DFT results

Ba₂ZrTiO₆ [P4/mmm, tetragonal], uniaxial strain ∥ [001]: +3%; r2SCAN meta-GGA; energy relative to the unstrained structure 9.584 meV/atom; uniaxial stress σ (positive in tension) 7.097 GPa
NbRu4MoC6 [P-6m2], +3% uniaxial strain along [0001]; MACE-MPA-0 (machine-learned potential); energy relative to the unstrained structure 14.19 meV/atom; uniaxial stress σ (positive in tension) 15.53 GPa
Cd₄SSe₃ [Cm, monoclinic], uniaxial strain ∥ [010]: +1%; Stillinger-Weber (force field); energy relative to the unstrained structure 0.715 meV/atom; uniaxial stress σ (positive in tension) 0.843 GPa
Ge₂N₂O [Cmc2₁, orthorhombic], (001) in-plane biaxial strain of -1.6%; PET-OMat-S (machine-learned potential); energy relative to the unstrained structure 3.130 meV/atom; average in-plane normal stress (+ tensile, − compressive) -2.586 GPa